First-principles data

We ran r2SCAN+U+rVV10 and HSE06 on Fe(CO3)(O2) (P1) and found that its largest shear thickness coupling k2 is 10.3 %, its largest clamped film e31f is 0.81 C/m² and its largest harvesting figure is 6.8 GPa. When magnesium carbonate (MgCO₃) (P321) is calculated with r²SCAN, the largest shear thickness coupling k2 is 0.1 %, the largest clamped film e31f is 0.11 C/m² and the largest harvesting figure is 0.18 GPa. When AgCuCdSiSe4 (I-4) is calculated with r²SCAN, the largest shear thickness coupling k2 is 1.6 %, the largest clamped film e31f is 0.22 C/m² and the largest harvesting figure is 0.5 GPa. When BaHgSe₂ (Pmc2₁) is calculated with r2SCAN+rVV10 and r2SCAN, the largest shear thickness coupling k2 is 5.2 %, the largest clamped film e31f is 0.33 C/m² and the largest harvesting figure is 0.77 GPa. We ran r²SCAN on CuSc₅Se₈ (F4̄3m) and found that its largest shear thickness coupling k2 is 0.0 %, its largest clamped film e31f is 0.04 C/m² and its largest harvesting figure is 0.01 GPa. We ran r²SCAN on Ge₄O₉Sr (P321) and found that its largest shear thickness coupling k2 is 0.1 %, its largest clamped film e31f is 0.10 C/m² and its largest harvesting figure is 0.1 GPa. We ran r2SCAN+rVV10 and PBEsol+U on Ba₃S₇V₂ (P6₃) and found that its largest shear thickness coupling k2 is 1.7 %, its largest clamped film e31f is 0.36 C/m² and its largest harvesting figure is 0.84 GPa. When Lu₅O₂₄Y₁₁ (P1) is calculated with r²SCAN, the largest shear thickness coupling k2 is 0.0 %, the largest clamped film e31f is 0.03 C/m² and the largest harvesting figure is 0.01 GPa. When cadmium(II) sulfide (CdS) (R3m) is calculated with r2SCAN+rVV10 and r2SCAN, the largest shear thickness coupling k2 is 6.4 %, the largest clamped film e31f is 0.48 C/m² and the largest harvesting figure is 2.8 GPa. We ran r2SCAN+U and HSE06 on BaBi₃Fe₃O₁₂Ti (R3) and found that its largest shear thickness coupling k2 is 47.0 %, its largest clamped film e31f is 4.78 C/m² and its largest harvesting figure is 27.9 GPa. When PRhS (P2₁3) is calculated with r²SCAN, the largest shear thickness coupling k2 is 0.1 %, the largest clamped film e31f is 0.16 C/m² and the largest harvesting figure is 0.16 GPa. We ran r2SCAN+rVV10 and r2SCAN on Ga₂SeTe₂ (Cc) and found that its largest shear thickness coupling k2 is 0.4 %, its largest clamped film e31f is 0.12 C/m² and its largest harvesting figure is 0.12 GPa. We ran r²SCAN on hexagonal K2SiF6 (P63mc) and found that its largest shear thickness coupling k2 is 0.1 %, its largest clamped film e31f is 0.08 C/m² and its largest harvesting figure is 0.11 GPa. When Te2Se (R3m) is calculated with r2SCAN+rVV10 and r2SCAN, the largest shear thickness coupling k2 is 3.2 %, the largest clamped film e31f is 1.31 C/m² and the largest harvesting figure is 1.5 GPa. We ran r2SCAN+rVV10 and PBEsol+U on MnTe₅Zn₄ (I4̄) and found that its largest shear thickness coupling k2 is 0.1 %, its largest clamped film e31f is 0.04 C/m² and its largest harvesting figure is 0.02 GPa. We ran r2SCAN+rVV10 and r2SCAN on Ba₂F₂Te₂Zn (P4̄m2) and found that its largest shear thickness coupling k2 is 0.1 %, its largest clamped film e31f is 0.07 C/m² and its largest harvesting figure is 0.05 GPa.